Simulation summary

formula  space group  case  method  linear-response Curie–Weiss temperature ΘCW [K]  energy width of the spin-wave dispersion from a linear-response (LR) calculation [meV]  spin-wave velocity vsw from linear-response theory [km s⁻¹]
Ac2CuTcO6  No. 14  transition: Néel  r²SCAN linear response  -506  399  61.9
LiRuO3  R32  transition: Néel  PBE linear response  -620  306  95.1